Simulation summary

Formula; System; Method; Remark; Initial-state Zn 1s core-level binding energy shift relative to the Zn average in the defect-free film [eV]; Initial-state zinc 1s core-electron binding energy minus that of the same atom without the defect [eV]
amorphous InGaZnO4 (cooled at 270 K/ps); "Zn atom (bonded to 4 O; 2.84 Å from the defect) at interstitial H (charge -1; as a hydroxyl; nearest metals In at 2.5 Å, In at 2.5 Å, In at 2.8 Å, Zn at 2.8 Å and In at 3.0 Å)"; r2SCAN; "not checked against measurements; a learned potential made the glass; metals trap two of the electrons, and in HSE06 such forms are almost never as stable as charge +1; without the cell's charged background, about 0.2 eV higher per unit of positive charge; with the core hole its sign may differ"; 0.20; 0.20